Formula; Symmetry; Theory; Magnetic moment [Bohr magnetons per atom]
Pt₇Mg; Fm3̄m, No. 225; PBE; 0.00